Q: What does r²SCAN give for a neutral Pd-on-In antisite defect (PdIn) (site 3 of 3) in PdIn6 [P4/mmm, #123] (28-atom supercell)?
A: The average outward breathing displacement of the defect's nearest neighbours is 0.186 angstrom and the largest atomic shift in the host crystal is 0.515 angstrom.

Q: What does r²SCAN give for the neutral Te vacancy (VTe) in Cd2ZnS2Te [Cm, #8] (36-atom supercell)?
A: The average outward breathing displacement of the defect's nearest neighbours is -0.134 angstrom and the largest atomic shift in the host crystal is 0.760 angstrom.

Task: estimate the r²SCAN result for the neutral Zn vacancy (VZn) (site 4 of 4) in Hg2Zn4STe5 [Cm, #8] (36-atom supercell) (remark: doubtful: the result may have an error that comes from the set-up or the analysis).
Answer: average outward breathing displacement of the defect's nearest neighbours -0.061 angstrom

Q: What does r²SCAN give for a neutral Al-on-Ti antisite (site 2 of 3) in Ti5Al2N3 [R-3m] (40-atom cell)?
A: The average outward breathing displacement of the defect's nearest neighbours is -0.039 angstrom and the largest atomic shift in the host crystal is 0.039 angstrom.

Q: What does r²SCAN give for a neutral Ta-on-Rh antisite defect (Ta_Rh) in Ta3V3Rh2 [R32, #155] (32-atom supercell)?
A: The average outward breathing displacement of the defect's nearest neighbours is 0.014 angstrom and the largest atomic shift in the host crystal is 0.053 angstrom.

Q: What does r²SCAN give for the neutral Ta vacancy (VTa) (next to 1 Pd and 13 Ta) in Ta2Pd [P4/nmm, #129] (24-atom supercell)?
A: The average outward breathing displacement of the defect's nearest neighbours is -0.030 angstrom and the largest atomic shift in the host crystal is 0.094 angstrom.

Task: estimate the r²SCAN result for the neutral Ag vacancy (VAg) (next to 8 Ag and 4 Au) in Au2Ag7InSn2 [Amm2, #38] (36-atom supercell).
Answer: average outward breathing displacement of the defect's nearest neighbours -0.048 angstrom and largest atomic shift in the host crystal 0.209 angstrom

Q: What does r²SCAN give for the neutral Ge vacancy (VGe) (site 5 of 5) in Ge13Si [R3, #146] (42-atom supercell)?
A: The average outward breathing displacement of the defect's nearest neighbours is -0.313 angstrom and the largest atomic shift in the host crystal is 0.367 angstrom.

Q: What does r²SCAN give for the neutral Ge vacancy (VGe) (site 2 of 3) in Ca2Pt3NiGe4 [P-4m2, #115] (30-atom supercell)?
A: The average outward breathing displacement of the defect's nearest neighbours is 0.036 angstrom and the largest atomic shift in the host crystal is 0.095 angstrom.

Q: What does r²SCAN give for the neutral Ba vacancy (VBa) in Li3Ba2NbN4 [C2/c, #15] (60-atom supercell)?
A: The average outward breathing displacement of the defect's nearest neighbours is -0.055 angstrom and the largest atomic shift in the host crystal is 0.774 angstrom.

Q: What does r²SCAN give for the neutral Ni vacancy (Vac_Ni) in V7Ni [Im-3m, #229] (32-atom supercell)?
A: The average outward breathing displacement of the defect's nearest neighbours is -0.175 angstrom and the largest atomic shift in the host crystal is 0.175 angstrom.

Task: estimate the r²SCAN result for a neutral Ga-on-Mg antisite defect (GaMg) (next to 12 Mg) in Mg14GaSn [P-6m2, #187] (32-atom supercell).
Answer: average outward breathing displacement of the defect's nearest neighbours -0.033 angstrom and largest atomic shift in the host crystal 0.071 angstrom

Q: What does r²SCAN give for a neutral Sb-on-As antisite defect (SbAs) in Y6As2SbBi3 [P-1, #2] (36-atom supercell)?
A: The average outward breathing displacement of the defect's nearest neighbours is 0.097 angstrom and the largest atomic shift in the host crystal is 0.119 angstrom.

Task: estimate the r²SCAN result for a neutral Pt vacancy in TiPtAl [P63/mmc] (36-atom cell).
Answer: average outward breathing displacement of the defect's nearest neighbours -0.014 angstrom and largest atomic shift in the host crystal 0.308 angstrom

Task: estimate the r²SCAN result for the neutral Na vacancy (VNa) (16-fold site) in Na6CoSe4 [P6_3mc, #186] (44-atom supercell).
Answer: average outward breathing displacement of the defect's nearest neighbours -0.035 angstrom and largest atomic shift in the host crystal 0.266 angstrom

Task: estimate the r²SCAN result for the neutral Ir vacancy (VIr) (site 2 of 3) in La2Ir4CuGa3 [P-4m2, #115] (30-atom supercell).
Answer: average outward breathing displacement of the defect's nearest neighbours -0.123 angstrom and largest atomic shift in the host crystal 0.148 angstrom

Q: What does r²SCAN give for a neutral C-on-Ge antisite defect (CGe) (site 1 of 2) in SnSi4C3Ge2 [P3m1, #156] (30-atom supercell)?
A: The average outward breathing displacement of the defect's nearest neighbours is -0.316 angstrom and the largest atomic shift in the host crystal is 0.342 angstrom.

Task: estimate the r²SCAN result for a neutral Sb-on-Hf antisite in Hf2ZrNi4Sb4 [I-42m] (33-atom cell).
Answer: average outward breathing displacement of the defect's nearest neighbours -0.026 angstrom and largest atomic shift in the host crystal 0.071 angstrom

Task: estimate the r²SCAN result for a neutral Y-on-Ir antisite defect (YIr) (next to 3 Y and 6 Zn) in YIrZn [P31m, #157] (27-atom supercell).
Answer: average outward breathing displacement of the defect's nearest neighbours 0.203 angstrom and largest atomic shift in the host crystal 0.426 angstrom

Q: What does r²SCAN give for the neutral O vacancy (VO) (next to 1 Fe and 1 Ta) in Pb2FeTaO6 (lead iron tantalate) [Amm2, #38] (30-atom supercell) (remark: not the ground state)?
A: The average outward breathing displacement of the defect's nearest neighbours is -0.046 angstrom and the largest atomic shift in the host crystal is 0.293 angstrom.

Task: estimate the PBEsol result for a neutral Br-on-Cl antisite in Tl2SeCl2Br4 [I4/m] (36-atom cell).
Answer: average outward breathing displacement of the defect's nearest neighbours 0.054 angstrom and largest atomic shift in the host crystal 0.054 angstrom

Q: What does r²SCAN give for a neutral Ge-on-W antisite defect (GeW) in W3Ge [Pm-3n, #223] (32-atom supercell)?
A: The average outward breathing displacement of the defect's nearest neighbours is 0.016 angstrom and the largest atomic shift in the host crystal is 0.065 angstrom.

Q: What does r²SCAN give for a neutral Ge-on-Si antisite (next to 2 Ge and 2 Si) in SnGeSi6 [Amm2] (64-atom cell)?
A: The average outward breathing displacement of the defect's nearest neighbours is 0.038 angstrom and the largest atomic shift in the host crystal is 0.038 angstrom.

Q: What does r²SCAN give for the neutral Ga vacancy (VGa) (site 4 of 4) in Ga2AlP3 [Cm, #8] (36-atom supercell)?
A: The average outward breathing displacement of the defect's nearest neighbours is -0.024 angstrom and the largest atomic shift in the host crystal is 0.082 angstrom.